Compound & System & Theory & Distance from the Pb atom to its nearest neighbour, Sb (charge +1) [Å] & Displacement of the Pb atom from the lattice site (charge +1) [Å] & Distance from the Pb atom to its nearest neighbour, Sb (charge 0) [Å] & Displacement of the Pb atom from the lattice site (charge 0) [Å] & Distance from the Pb atom to its nearest neighbour, Sb (charge -1) [Å] & Displacement of the Pb atom from the lattice site (charge -1) [Å] \\
\hline
zinc-blende GaSb & Pb at the Ga position (Pb_Ga) & DD-RSH-CAM & 2.83 & 0.12 & 2.89 & 0.49 & 2.95 & 0.86 \\